Simulation summary

At the PBEsol level, In4STe5 in C2/m shows an average nearest-neighbor distance at the 6-coordinate In site of 2.929 Å.

At the r2SCAN level, GaIn3N4 in C2/m shows an average nearest-neighbor distance at the 6-coordinate In site of 2.310 Å.

At the r2SCAN level, La2Pd4Pt2In in C2/m shows an average nearest-neighbor distance at the 6-coordinate In site of 2.666 Å.